First-principles data

At the DFT (r2SCAN) level, Mg on In's site with added H near the interface of amorphous HfO2 on amorphous In2O3 (3.0 Å into the amorphous In2O3 from interface 1) (remark: one site in one model; not checked against measurements) shows a hydrogen binding energy with respect to interstitial H 4.9 Å into amorphous In2O3 (positive = bound), Fermi level at the conduction-band minimum of amorphous In2O3 of 0.42 eV.